DFT results

MgFeRh in No. 129; DFT-r2SCAN; ħω_p 4.85 eV; RMS Fermi velocity 6.54 ×10⁵ m/s; product of resistivity and mean free path 15.3 ×10⁻¹⁶ Ω m²; lowest plasma frequency ωp 4.79 eV; Drude plasma energy (maximum over directions) 4.88 eV; electrical resistivity times electron mean free path (ρ·λ) for transport along the best axis 13.7 ×10⁻¹⁶ Ω m²